DFT results

h-boron nitride, pair made of Mg substituting for B and C substituting for B (Mg_{B}–C_{B}), at the measured lattice, charge +1, spin 1/2, about C1 symmetry, nucleus: N with 3 B at 1.44 to 1.45 Å, 2.41 Å from the atom with the most spin | PBEsol on HSE06 geometries | isotropic hyperfine parameter A_iso of ¹⁴N 5.50 MHz | ¹⁴N anisotropic hyperfine constant b (A∥ = a + 2b) 2.20 MHz | ¹⁴N nuclear quadrupole coupling constant 0.29 MHz | site spin magnetisation (Voronoi-cell integration) 0.037 electrons
the gas-phase oxygen transfer Ir(C2H4)(acac) + N2O → IrO(C2H4)(acac) + N2, acac: acetylacetonate | r2SCAN-D4//ωB97X-D3(BJ) (remark: the same calculation in ωB97M-V missed its lab check on activation energies; strong spin-orbit coupling is left out; a far lower saddle may exist) | ΔH‡(298 K) relative to separated reactants on the triplet surface 46.2 kJ mol⁻¹